formula & system & method & nearest-neighbour B–Co spacing (minimum) [Å] & nearest-neighbour B–Si spacing (minimum) [Å] & B solute Bader net charge [e] & change in grain boundary normal expansion with respect to the clean boundary [Å] \\
\hline
B substituting for Si at the Σ9 (221)[11̄0] symmetric tilt grain boundary of fluorite CoSi₂ & solute coverage 2.36 atoms/nm² & r2SCAN & 2.02 & 2.11 & -0.61 & -0.12 \\